DFT results

[BEEF-vdW] anticotunnite Mg2Si, +1.6% [001] uniaxial strain: density of states within about 0.4 eV of the Fermi energy = 0.228 states/eV per atom, energy relative to the unstrained structure = 1.805 meV per atom, uniaxial tensile stress (negative in compression) = 1.641 GPa
[HISS] Hf1 Sc2 Zn6 Zr3 (I4mm): density of states within about 0.4 eV of the Fermi energy = 0.463 states/eV per atom
[MS2] Mo2 Nb1 Ta3 (I4/mmm), +1% biaxial strain parallel to (001): density of states within about 0.4 eV of the Fermi energy = 1.021 states/eV per atom
[r2SCAN-L] Ag1 In3 Ni8 (R3m), at 2.5 GPa: density of states within about 0.4 eV of the Fermi energy = 1.062 states/eV per atom
[r2SCAN] Co2 Ni1 Ru3 Ti1 W1 (I212121), at 8 GPa: density of states within about 0.4 eV of the Fermi energy = 0.892 states/eV per atom
[LDA] Ga1 Pd9 Sc2 (P4/mmm): density of states within about 0.4 eV of the Fermi energy = 0.657 states/eV per atom
[PBEsol] Ag1 Au1 Pt2 W2 (Imma): density of states within about 0.4 eV of the Fermi energy = 0.418 states/eV per atom
[r2SCAN+rVV10] Nb1 Se2 Te2 W1 (P3m1) (remark: doubtful: the average over energy may be far from the value at the Fermi level itself, and can even change the other way): density of states within about 0.4 eV of the Fermi energy = 0.438 states/eV per atom
[PBEsol] Mo8 Nb1 W2 (C2/m), -1.2% biaxial strain parallel to (001): density of states within about 0.4 eV of the Fermi energy = 0.557 states/eV per atom, energy relative to the unstrained structure = 6.591 meV per atom, mean in-plane normal stress in the tension-positive convention = -5.350 GPa
[HSE12] Bi3 La6 P1 S2 (C2/m): density of states within about 0.4 eV of the Fermi energy = 0.294 states/eV per atom
[PBEsol] Co6 Fe1 Ga3 (P21/m), -1.5% [100] uniaxial strain: density of states within about 0.4 eV of the Fermi energy = 0.861 states/eV per atom, spin polarisation in the vicinity of the Fermi level = -42.37 %, largest atomic spin magnetic moment = 2.763 Bohr magnetons, energy relative to the unstrained structure = 1.922 meV per atom, uniaxial tensile stress (negative in compression) = -3.291 GPa
[optB88-vdW] Ir8 Ni3 (C2/m), +0.75% [001] uniaxial strain: density of states within about 0.4 eV of the Fermi energy = 1.214 states/eV per atom
[LAK] Ge1 Ni3 Si2 (Pmm2), [001], [100] shear strain component = +2.25%: density of states within about 0.4 eV of the Fermi energy = 0.278 states/eV per atom
[PBEsol] Co2 Fe2 Ni2 Pd1 (Pm), Pm ordered phase, 46% dissimilar pairs: density of states within about 0.4 eV of the Fermi energy = 1.182 states/eV per atom, spin polarisation in the vicinity of the Fermi level = -51.90 %, largest atomic spin magnetic moment = 2.586 Bohr magnetons
[r2SCAN] L12 FePd3, antiferromagnetic order between adjacent (111) planes: density of states within about 0.4 eV of the Fermi energy = 0.899 states/eV per atom, largest atomic spin magnetic moment = 3.575 Bohr magnetons, E − EFM (reference started ferromagnetic) = 176.9 meV per Fe atom; vs experimental value: FePd3 (ordered, Pm-3m): ordered moment = 3.1 μB (for Fe)
[vdW-DF3-opt2] Ga4 Nb1 Rh6 Ti1 (Cmmm): density of states within about 0.4 eV of the Fermi energy = 0.490 states/eV per atom